Calculations on a surface N atom (bonded to 2 Si, and to C of the adsorbate; 0.3 Å below the adsorbate-free surface's top heavy atom; one of 3 alike) beside intact adsorbed pyridine on bare β-Si3N4(0001) (coverage 0.67 per nm²) with r²SCAN+rVV10 (remark: the surface is metastable, as it has a lower form) yield a shortest bond length N-Si of 1.71 Å, a longest bond length N-Si of 1.73 Å and a bond length N-C (to the adsorbate) of 1.53 Å.